Computed values

[PBEsol] rhombohedral CdIn₄P₄Se (No. 160): hole effective mass (harmonic mean over directions) = 0.117 m0
[PBEsol] hexagonal tin monocarbide (No. 186), +1.6% uniaxial deformation along [112̄0]: hole effective mass (harmonic mean over directions) = 0.209 m0, strain energy Es = 2.715 meV atom⁻¹, σ (uniaxial, tension positive) = 3.613 GPa
[MS1] monoclinic C₂H₆S₆ (No. 14): hole effective mass (harmonic mean over directions) = 3.104 m0
[rev-vdW-DF2] C5N4 (R3c) (remark: doubtful): hole effective mass (harmonic mean over directions) = 3.070 m0
[GLLB-SC] hexagonal PbZnSSe (No. 186): hole effective mass (harmonic mean over directions) = 0.737 m0
[TASK] trigonal CaSnSeO₆ (No. 149): hole effective mass (harmonic mean over directions) = 4.059 m0
[r2SCAN+SOC] Mg3S2Se (R3m): hole effective mass (harmonic mean over directions) = 0.729 m0
[LAK] Ba2AlNbO6 (Fm-3m), -1% biaxial strain in the (111) plane (remark: doubtful: the result may have an error that comes from the set-up or the analysis): hole effective mass (harmonic mean over directions) = 1.287 m0
[rVV10] C7H7NO3Te (P-1): hole effective mass (harmonic mean over directions) = 2.177 m0, GH = 4.39 GPa, Young's modulus E in the Hill approximation = 12.06 GPa, VRH Poisson's ratio = 0.374
[LDA] orthorhombic C₂H₃N₅O₂ (No. 19) (remark: doubtful): hole effective mass (harmonic mean over directions) = 4.140 m0
[PBEsol] monoclinic SrTa₂V₂O₁₁ (No. 8): hole effective mass (harmonic mean over directions) = 2.738 m0
[r2SCAN] Ca2Cu2Cr2TeS5 (Pm) (remark: doubtful): hole effective mass (harmonic mean over directions) = 1.038 m0
[r2SCAN+SOC] monoclinic CaPb₃Ge₂O₈ (No. 5), +1% uniaxial deformation along [010] (remark: doubtful): hole effective mass (harmonic mean over directions) = 1.750 m0
[r2SCAN] monoclinic ordered Cd₀.₇₅Mg₀.₂₅S₀.₅Te₀.₅ (No. 6): hole effective mass (harmonic mean over directions) = 0.345 m0
[r2SCAN] LaYSiN2O2 (P3m1): hole effective mass (harmonic mean over directions) = 1.749 m0
[PBEsol] tetragonal trisodium hexafluoroaluminate (No. 139), at p = 20 GPa (remark: doubtful): hole effective mass (harmonic mean over directions) = 5.139 m0